Crystal, Space group, Theory, Remark, Result
Na₂VO₃, C2/m, r2SCAN meta-GGA, the magnetic order is undecided, total magnetic moment per atom 0.17 μB/atom
Hg₂Ir₂O₇, Fd-3m, r²SCAN+rVV10, -, modulus of rigidity (G) 86 GPa; E-modulus 225 GPa